Simulation summary

Cl-terminated α-cristobalite SiO2(101) (4.9 Cl/nm²), inhibitor layer of aniline (bound by aniline + Cl* → C6H6N* + HCl), 1.63 nm² of surface per supercell by r2SCAN+rVV10 (remark: this method missed its lab check on layers' densities and losses; this layer may not form) => saturation coverage (until sites run out or further molecules gain over 0.5 eV less than the first) 4.9 molecules per nm²
amorphous Al2O3 with 7.2×10¹⁴ OH/cm², inhibitor layer of isopropanol (bound by iPrOH + OH* → C3H7O* + H2O), 1.11 nm² of surface per supercell by optB88-vdW//r2SCAN+rVV10 (remark: r2SCAN+rVV10 missed its lab check on layers' densities and losses; one patch of a glass that a learned potential made; the slab has a lower form) => saturation coverage (until sites run out or further molecules gain over 0.6 eV less than the first) 3.6 molecules per nm²
amorphous HfO2 with 6.7×10¹⁴ OH/cm², inhibitor layer of ethanethiol (bound by EtSH + OH* → C2H5S* + H2O), 1.19 nm² of surface per supercell by HSE06-D3(BJ)//r2SCAN+rVV10 (remark: r2SCAN+rVV10 missed its lab check on layers' densities and losses; one patch of a glass that a learned potential made) => saturation coverage (until sites run out or further molecules gain over 0.5 eV less than the first) 3.3 molecules per nm²
bare Cu(111), inhibitor layer of bis(dimethylamino)dimethylsilane (bound by SiMe2(NMe2)2 → SiC6H17N2* + ½ H2), 1.48 nm² cell by rev-vdW-DF2//r2SCAN+rVV10 (remark: r2SCAN+rVV10 missed its lab check on layers' densities and losses; the full layer is unfavourable at 200 °C and 100 Pa; this layer may not form) => saturation coverage (until sites run out or further molecules gain over 0.5 eV less than the first) 2.7 molecules per nm²
bare Ru(0001), inhibitor layer of dichlorodimethylsilane (bound by SiMe2Cl2 → SiC2H5Cl2* + ½ H2), 1.57 nm² cell by r2SCAN+rVV10 (remark: this method missed its lab check on layers' densities and losses; a denser layer of further products may form; a molecule has in effect broken) => saturation coverage (until sites run out or further molecules gain over 0.6 eV less than the first) 2.5 molecules per nm²